According to rev-vdW-DF2, Ir(CH2CHCH2)3* → Ir(CH2CHCH2)2* + CH2CHCH2* on Ir(211) precovered with 5.5 H atoms/nm² (1.82 nm² cell) has a stretched Ir-C bond length in the TS geometry (bond breaking) of 2.40 Å, an imaginary frequency of the transition state (magnitude, rigid slab) of 113 1/cm, a total net Bader charge of the adsorbed species in the TS geometry of -0.20 e and a ZPE correction to the forward barrier of -0.02 eV.